First-principles data

formula; theory; remark; minimum activation energy for surface diffusion by hopping [eV]; Ea (exchange mechanism, adatom with surface atom) [eV]
single W adatom on Sb-substituted Cu(111) (Sb in 1/4 of the top layer); PBEsol; "not checked against measurements; the adatom is metastable, as it's lower once it enters or rearranges the surface; functionals disagree on its spin; the added element's arrangement is assumed"; 0.560; 0.820